r2SCAN-L gives Hf2Nb5VS12 [P1] (remark: doubtful: it includes the strain energy of another functional's geometry) an energy of mixing from HfNb3S6 and HfV3S6 in the R-3 structure of 3.792 meV/atom.